Q: What does r2SCAN give for the silicon self-interstitial in orthorhombic Si2 Ti1 [#63] (remark: not checked against measurements)?
A: The migration volume (along c) is 3.4 Å³ and the Vineyard attempt frequency (along c) is 7.1 THz.

Q: What does r2SCAN give for the aluminum self-interstitial in cubic Al1 Pd1 [#198] (remark: not checked against measurements; its lowest form is Al on Pd's site plus Pd interstitial)?
A: The migration volume is -1.6 Å³ and the Vineyard attempt frequency is 5.5 THz.